{"formula": "monoclinic F3 H3 Hg1 O1", "sg": "No. 11", "xc": "r²SCAN+rVV10", "crystal density [g/cm^3]": 5.75, "energy above the lowest-energy combination of other phases [meV per atom]": 42, "cohesive energy [eV/atom]": 3.09}
{"formula": "GaTi36O18", "sg": "P3m1", "xc": "DFT (r2SCAN)", "ΔHf [eV/atom]": -1.9}
{"formula": "orthorhombic Bi1 Rh3 Sn1", "sg": "No. 62", "xc": "DFT (r2SCAN)", "total magnetic moment per atom [μB/atom]": 0.0}
{"formula": "triclinic As24 Be1 Mg11 Si11 Sn1", "sg": "No. 1", "xc": "r²SCANh", "ΔHf [eV/atom]": -0.4}
{"formula": "tetragonal As1 Ga1 S1 Se1 Zr2", "sg": "No. 115", "xc": "DFT (r2SCAN)", "ΔHf [eV/atom]": -1.3}
{"formula": "tetragonal Ba2 Ca3 Cs2 H8 S2", "sg": "No. 139", "xc": "DFT (r2SCAN)", "volume [Å³ per atom]": 21}
{"formula": "Rh2InGe", "sg": "P4/mmm", "xc": "a learned potential, on a structure that the potential relaxed and DFT didn't", "volume after relaxation with a machine-learning interatomic potential instead of DFT [Å³ per atom]": 14.99, "MLFF formation energy E_form of the MLFF-optimised structure without DFT re-optimisation [eV/atom]": -0.504, "MLP-predicted formation energy with respect to competing phases for a structure relaxed by the MLP only, without DFT [meV per atom]": 68}
{"formula": "cubic Ag3 Al2 O12 V3", "sg": "No. 230", "xc": "DFT (r2SCAN)", "crystal density [g/cm^3]": 5.22, "energy above the lowest-energy combination of other phases [meV per atom]": 35, "cohesive energy [eV/atom]": 5.37}